Calculated properties

compound & symmetry & system & theory & result \\
\hline
LiMg6InTe8 & Imm2 & (010) surface & r2SCAN+rVV10 & ionization potential 5.7 eV \\
TiAs$_{2}$O$_{5}$ & P2$_{1}$ & - & HSE & volume 21 Å³/atom \\